{"compound": "bare monoclinic HfO2(001)", "system": "ordered monolayer of the phosphonic acid C7H9O3P (R-PO(OH)2 → RPO3H* + H*, R = benzyl, H* on a surface anion), 3.79 molecules per nm², 2 per cell", "method": "rev-vdW-DF2", "remark": "includes a rearrangement of the surface", "mean number of bonds to the surface [per molecule]": 3, "mean bond length from the molecule's O to the surface's Hf [Å]": 2.29}